Simulation summary

orthorhombic Gd2 Ge2 Pt3 (Pbam); PBE+U; cell length a 6.846 Å; cell parameter along the b axis 9.170 Å; cell length c 4.270 Å
In4P3As (R-3m), -2.4% biaxial strain in the (10-10) plane; MACE-MPA-0 (machine-learned potential); ΔE vs. the undeformed cell 9.629 meV per atom; ⟨σ_∥⟩ (tension positive) -3.060 GPa
orthorhombic Co3 Ru1 Si8 (Cmmm); GFN1-xTB (tight binding) (remark: without LO-TO splitting); ω_max(Γ) 406 1/cm
tetragonal Ag1 Cd2 H3 O1 (P4/mmm); MACE-MPA-0 (machine-learned potential); lowest ω_opt(Γ) (< 0 if imaginary) -296.1 1/cm
tetragonal Ca1 Cu2 O4 Sr1 (I4/mmm); PBEsol; electronic density of states near the Fermi level (within about 0.2 eV) 0.190 states/eV per atom
monoclinic Hf3 O8 Si1 (P2/m), pressurized to 3 GPa; PBE0@PBE; calculated lowest direct bandgap 5.599 eV
monoclinic Ga1 N6 Sc5 (C2/m); PBE (remark: doubtful: it includes the strain energy of another functional's geometry); E_f -1.59 eV/atom
tetragonal Cl4 Na2 Ni1 (I4₁/amd), +1.5% equibiaxial strain in (001); PET-OMat-S (machine-learned potential); volume 23.9 A^3/atom
alpha-Sn; rSCAN; incompressibility 43 GPa; vs lab value: bulk modulus = 42.5 GPa (semiconducting form)
hexagonal Er4 In13 Ni9 (P6̄m2); PBE; volume 19.5 A^3/atom
wurtzite BeSe (P63mc); PBEsol; calculated lowest direct bandgap 3.958 eV; vs lab value: BeSe (zincblende, F-43m): smallest direct gap = 5.5 eV (direct gap at zone centre)
LaBi3O8 (Cm); HSE06@PBE; calculated E_gap 1.69 eV